Computed values

An O atom (bonded to 1 In, 2 Ga and 1 Zn; 2.61 Å from the defect) at an O vacancy holding one H (charge -1; as H on metal; the missing O was bonded to 3 In and 1 Zn; nearest metals Zn at 1.7 Å, In at 2.0 Å, In at 2.3 Å, In at 2.3 Å and Zn at 3.0 Å) in amorphous InGaZnO4 was studied in LAK on r2SCAN geometries (remark: such values missed their lab check; a learned potential made the glass; it may ionize in a larger cell; metals trap two of the electrons, and in HSE06 such forms are almost never as stable as charge +1), where its ¹⁷O quadrupole coupling constant (C_Q) equals 0.93 MHz.